compound & system & method & outward normal displacement of H at t = 31.17 fs [Å] \\
\hline
bare p(2×2) buckled-dimer (100) surface of silicon modified by adding 6.8 HBr per square nanometer & recoil ejection of H from the surface, kick along the outward normal to the H atom, which has 1 H-Si bond to the surface and lies 1.61 Å below the highest atom, 1.18 nm² cell at 0 K, one trajectory after a recoil of 4.032 eV & r²SCAN molecular dynamics & 3.50 \\